{"compound": "Zn3HgSSe2Te", "space_group": "Pmm2", "method": "PBE0", "remark": "doubtful: it includes the strain energy of another functional's geometry", "excess enthalpy over a mechanical mixture of Pmm2 Hg4SSe2Te and Pmm2 Zn4SSe2Te [meV/atom]": 10.98}